Simulation summary

formula  space group  system  theory  result
AgTi3S6  P-31m  (2-1-11) surface  r2SCAN meta-GGA  surface formation energy 0.40 J m⁻²
Pt3Te8  #148  -  r2SCAN+rVV10  density ρ 9.66 g/cc; E_compound − E_competing phases 84 meV atom⁻¹; cohesive energy Ec 3.76 eV atom⁻¹; electronic DOS g(EF) 0.51 per eV per atom